Computed values

monoclinic zirconium dioxide, vacancy on the zirconium sublattice, charge -4, atom: Zr with 7 O at 1.95 to 2.41 Å, 3.2 Å from the defect by r²SCAN -> QTAIM atomic charge of Zr in the ground state 2.62 e, Bader charge difference Δq of Zr (defective minus pristine crystal) -0.04 e
monoclinic ordered Hf₀.₅Zr₀.₅O₂ (No. 7), carbon on the oxygen site paired with a vacancy on the oxygen sublattice, polar orthorhombic phase, Hf and Zr in alternate (001) planes, charge -2, on the O site with 2 Hf at 2.13 to 2.25 Å and 2 Zr at 2.13 to 2.26 Å and the O site with 2 Hf at 2.12 to 2.24 Å and 2 Zr at 2.15 to 2.26 Å by r²SCAN -> Bader charge of one Zr atom 1.7 Å from the defect center 2.25 e, Bader charge of one Zr atom 1.8 Å from the defect center 2.30 e, Bader charge of one O atom 2.7 Å from the defect center -1.32 e, Bader charge of one O atom 2.8 Å from the defect center -1.36 e, Bader charge of one O atom 2.9 Å from the defect center -1.33 e, average Bader charge of 3 O atoms 3.0 Å from the defect center -1.35 e
a-SiO₂ (4.1 OH/nm²), Zr atom (in C4H12N2Zr; bonded to 2 N, and to 2 O of the surface) of the adsorbed product of the step O-H* + O-Zr(NMe2)3* → (O)2Zr(NMe2)2* + HNMe2 (earlier: Zr(NMe2)4 binds at O-H and loses NMe2 as HNMe2), coverage 0.69 per nm² by r2SCAN on r2SCAN+rVV10 geometries (remark: one small patch, and a learned potential made the glass; the surface is metastable, as it has a lower form; the product may have lower forms) -> Q_Bader of Zr (ground state) 2.44 e, Bader charge of Zr with the core hole (hole charge included) 2.41 e, Bader electrons gained by the adsorbate upon core-hole creation (overestimates the charge transfer) 0.31